Calculated properties

Compound; Method; Remark; Result
P42/mnm RuO2(101) on P-3m1 Pr2O2Se(0001), fit 2; r²SCAN+rVV10 with HSE06 band edges; "this method failed a lab check: a barrier's change between two metals on one substrate; 4f levels left out"; "Φ_Bn 1.99 eV; Φ_Bp 1.01 eV"
orthorhombic BaTiO3(100) covered by Zn3P2(001); r²SCAN+rVV10; -; "work of separation (WoS) 0.947 J/m2; shortest interatomic distance across the interface 1.94 angstrom; interface dipole potential 2.37 eV"